First-principles data

InBiPBr, sheet by MACE-MPA-0 (machine-learned potential) (remark: without LO-TO splitting) -> highest zone-center phonon 212 cm-1
B1 yttrium monoselenide, (001) plane strained biaxially by -2.4% by DFT (LDA) (remark: without LO-TO splitting) -> highest zone-center phonon 255 cm-1
monoclinic YSc2In3N6 [Cm, monoclinic] by PET-OMat-S (machine-learned potential) (remark: without LO-TO splitting) -> highest zone-center phonon 575 cm-1
Ta4NbMoC2N4 [P3m1] by MACE-MPA-0 (machine-learned potential) (remark: without LO-TO splitting) -> highest zone-center phonon 508 cm-1
trigonal SnSi3O8 [P3, trigonal] by rigid-ion Morse (force field) (remark: without LO-TO splitting) -> highest zone-center phonon 1082 cm-1
monoclinic FePtNi2 [P2/m, monoclinic] by SevenNet-0 (machine-learned potential) (remark: without LO-TO splitting) -> highest zone-center phonon 239 cm-1
rhombohedral Sn3GeSi [R3m, rhombohedral] by PET-OMat-S (machine-learned potential) (remark: without LO-TO splitting) -> highest zone-center phonon 350 cm-1
orthorhombic CaCeCoO4 [Aem2, orthorhombic] by MACE-MPA-0 (machine-learned potential) (remark: without LO-TO splitting) -> highest zone-center phonon 525 cm-1